Simulation summary

DFT-r2SCAN run on Na₂YReN₄ (I2₁2₁2₁) finished: mean Bader basin volume (Na) = 8.6 Å³, mean Bader basin volume (Y) = 13.5 Å³, mean Bader basin volume (Re) = 12.7 Å³, mean Bader basin volume (N) = 17.9 Å³
DFT-r2SCAN run on Ti3InN (Pm-3m) finished: mean Bader basin volume (Ti) = 11.5 Å³, mean Bader basin volume (In) = 27.0 Å³, mean Bader basin volume (N) = 12.0 Å³
r2SCAN+rVV10 run on Ni₂InTe₃ (P3̄m1) finished: mean Bader basin volume (Ni) = 13.5 Å³, mean Bader basin volume (In) = 22.6 Å³, mean Bader basin volume (Te) = 28.4 Å³
DFT-r2SCAN run on Mg₂Pt₂ZnSi (Ibam) finished: mean Bader basin volume (Mg) = 6.5 Å³, mean Bader basin volume (Pt) = 32.3 Å³, mean Bader basin volume (Zn) = 13.0 Å³, mean Bader basin volume (Si) = 9.6 Å³